Calculated properties

| compound | space group | system | functional | remark | result |
|---|---|---|---|---|---|
| reaction HBr + Ga(OH)2(NHGa(OH)2(H2O))(H2O) → Ga(OH)2(NH2)(H2O) + GaBr(OH)2(H2O) in water | - | solutes in molecular (undissociated) form, 1 M in pure water, implicit solvation only | ωB97M-V/C-PCM//B3LYP-D4 | checked against only a few measurements | ΔG of reaction (25 °C) -74.8 kJ/mol |
| β-Ga2O3 | C2/m | N at an interstitial site, net spin moment: 0 μB for charge +3, 1 μB for charge +2, metastable defect configuration for charge +3 | DD-r²SCAN | the same atoms are lower as another defect; from an extrapolated curve; such barriers missed their lab check, and real ones can be far lower | classical electron capture barrier at charge +3 from the configuration coordinate diagram 0.59 eV |